Computed values

amorphous Ga2O3, Ga atom (bonded to 4 O; to 5 O without the defect; 2.76 Å from the defect) at interstitial H (charge +1; as a hydroxyl; nearest metals Ga at 2.5 Å, Ga at 2.5 Å, Ga at 2.6 Å, Ga at 2.8 Å and Ga at 2.8 Å)
functional: r²SCAN
remark: such values missed their lab check; a learned potential made the glass
quadrupole coupling C_Q of ⁷¹Ga: 19.0 MHz
field-gradient asymmetry η: 0.86

amorphous oxide of Ga and Zn in the atomic ratio 5:1, Ga atom (bonded to 4 O at 1.83 to 1.87 Å) (the lower in coupling of 2 such), defect-free, quenched sample 8
functional: LAK on r²SCAN geometries
remark: such values missed their lab check; a learned potential made the glass
quadrupole coupling C_Q of ⁷¹Ga: -8.6 MHz

amorphous oxide of In and Ga in the atomic ratio 1:5, Ga atom (bonded to 4 O; 2.40 Å from the defect) at interstitial H (charge +1; as a hydroxyl; nearest metals Ga at 2.4 Å, Ga at 2.5 Å, In at 2.5 Å, Ga at 2.7 Å and Ga at 3.3 Å)
functional: r²SCAN
remark: such values missed their lab check; a learned potential made the glass
quadrupole coupling C_Q of ⁷¹Ga: 17.1 MHz
field-gradient asymmetry η: 0.14

amorphous oxide of Ga and Zn in the atomic ratio 2:1, Ga atom (bonded to 4 O; 3.65 Å from the defect) at an O vacancy with one H 2.5 Å away (charge -1; as H on metal; the missing O was bonded to 2 Ga and 2 Zn; the metals nearest to the vacant site are Zn at 1.6 Å, Ga at 2.1 Å, Ga at 2.2 Å, Zn at 2.4 Å and Ga at 3.6 Å)
functional: LAK on r²SCAN geometries
remark: such values missed their lab check; a learned potential made the glass; metals trap two of the electrons
quadrupole coupling C_Q of ⁷¹Ga: -11.0 MHz

amorphous oxide of In and Ga in the atomic ratio 1:1, Ga atom (bonded to 4 O at 1.78 to 1.88 Å), defect-free, quenched sample 8
functional: LAK on r²SCAN geometries
remark: such values missed their lab check; a learned potential made the glass
quadrupole coupling C_Q of ⁷¹Ga: -11.7 MHz

amorphous In-Ga-Zn oxide (In:Ga:Zn = 2:3:1), Ga atom (bonded to 4 O; 3.57 Å from the defect) at interstitial H (charge -1; as a hydroxyl; nearest metals Ga at 2.1 Å, Ga at 2.3 Å, In at 2.4 Å, Zn at 2.7 Å and Zn at 3.2 Å)
functional: LAK on r²SCAN geometries
remark: such values missed their lab check; a learned potential made the glass; the structure isn't a minimum in HSE06; metals trap two of the electrons, and in HSE06 such forms are almost never as stable as charge +1
quadrupole coupling C_Q of ⁷¹Ga: 17.3 MHz

a-InGaZnO (In:Ga:Zn = 3:2:1), Ga atom (bonded to 4 O; 3.67 Å from the defect) at an O vacancy with one H 3.5 Å away (charge -1; as H on metal; the missing O was bonded to 1 Ga and 3 Zn; the metals nearest to the vacant site are Zn at 1.5 Å, Ga at 1.7 Å, Zn at 2.0 Å, In at 3.3 Å and Ga at 3.5 Å)
functional: HSE06 on r²SCAN geometries
remark: such values missed their lab check; a learned potential made the glass; metals trap two of the electrons, and in HSE06 such forms are almost never as stable as charge +1
quadrupole coupling C_Q of ⁷¹Ga: 17.9 MHz

amorphous oxide of Ga and Zn in the atomic ratio 1:1, Ga atom (bonded to 4 O; 3.86 Å from the defect) at interstitial H (charge -1; as H on metal; nearest metals Zn at 1.6 Å, Zn at 1.6 Å, Ga at 2.7 Å, Ga at 3.0 Å and Ga at 3.4 Å)
functional: LAK on r²SCAN geometries
remark: such values missed their lab check; a learned potential made the glass; usually not the lowest form at this charge; includes a lasting rearrangement of the glass
quadrupole coupling C_Q of ⁷¹Ga: 8.0 MHz

a-InGaZnO (In:Ga:Zn = 1:4:1), Ga atom (bonded to 4 O at 1.82 to 1.90 Å), defect-free, quenched sample 5
functional: r²SCAN with semicore states
remark: such values missed their lab check; a learned potential made the glass
quadrupole coupling C_Q of ⁷¹Ga: -16.3 MHz

amorphous oxide of In and Ga in the atomic ratio 2:1, Ga atom (bonded to 4 O and 1 H; to 5 O without the defect; 1.77 Å from the defect) at an O vacancy holding two H (charge +2; as one H on metal and a hydroxyl; the missing O was bonded to 1 In and 2 Ga; nearest metals Ga at 1.8 Å, Ga at 2.0 Å, In at 2.6 Å, In at 3.3 Å and In at 3.3 Å)
functional: HSE06 on r²SCAN geometries
remark: such values missed their lab check; a learned potential made the glass; includes a lasting rearrangement of the glass
quadrupole coupling C_Q of ⁷¹Ga: 12.8 MHz

amorphous In-Ga-Zn oxide (In:Ga:Zn = 1:3:6), Ga atom (bonded to 4 O; 1.83 Å from the defect) at an O vacancy (charge +2; the missing O was bonded to 2 Ga and 1 Zn; nearest metals Ga at 1.8 Å, Zn at 1.9 Å, Ga at 2.7 Å, In at 3.1 Å and Zn at 3.1 Å)
functional: LAK on r²SCAN geometries
remark: such values missed their lab check; a learned potential made the glass; the sign means little, as η is near 1
quadrupole coupling C_Q of ⁷¹Ga: -23.2 MHz

amorphous In-Ga oxide (In:Ga = 1:2), Ga atom (bonded to 4 O at 1.80 to 1.90 Å) (the 2nd highest in coupling of 5 such), defect-free, quenched sample 6
functional: r²SCAN with semicore states
remark: such values missed their lab check; a learned potential made the glass
quadrupole coupling C_Q of ⁷¹Ga: 21.5 MHz